First-principles data

gas-phase dissociative electron attachment e⁻ + HfCl2(OMe)2 → HfCl2(OMe)⁻ + OCH3 | ωB97M-V//ωB97X-D3(BJ) (remark: not checked against measurements) | thermodynamic threshold energy at 0 K 4.28 eV
dissociative electron ionisation of an isolated FeOF2 molecule giving neutral FeF2, O⁺ and 2 outgoing electrons | B2GP-PLYP-D3(BJ)//ωB97X-D3(BJ) (remark: not checked against measurements; the double hybrid and the other functionals disagree; spin-contaminated; an electronic state is unsure) | thermodynamic threshold energy at 0 K 14.52 eV
bare CoSi2(111) slab whose topmost trilayer is Si–Co–Si, surface Si atom (bonded to 3 Co and 2 Si, and to C of the adsorbate; level with the adsorbate-free surface's top heavy atom) beside intact adsorbed hexafluoroacetylacetone (enol), at a coverage of 0.91/nm² | r2SCAN+rVV10 | min. Si-Co bond distance 2.24 Å | max. Si-Co bond distance 2.40 Å | smallest bond length d(Si–Si) 2.51 Å | Si-Si bond length (max) 2.56 Å | d(Si–C_ads) 1.95 Å
3C-carborundum, Zr(C) center, charge state 0, optimized geometry with off-center Zr, similar to an interstitial-vacancy complex | PBEsol (partly with r2SCAN force constants) + T-matrix and Boltzmann transport (remark: the same calculation in r2SCAN missed its lab check; may not be converged in the phonon mesh; from a small supercell, whose images affect the defect strongly) | defect concentration at which κ_latt(300 K) is 10% below its defect-free value 1.5e+18 cm⁻³ | defect concentration at which κ_latt(300 K) is 50% below its defect-free value 2.4e+19 cm⁻³